optB86b-vdW on r2SCAN geometries predicts that vacancy-mediated Fe diffusion in Ru1 Ti1 (Pm-3m) (Ti-substitutional, in a pair with V_Ti, rich limits at Δμ_i = 0 or zero vacancy formation energy, whichever is reached first, without other compounds) (remark: the same calculation in r2SCAN missed its lab check; an upper bound; diffusion in real samples may be far faster) has a Q with thermal equilibrium vacancies (Ru-rich limit) of 4.67 eV and a Q with thermal equilibrium vacancies (Ti-rich limit) of 6.20 eV.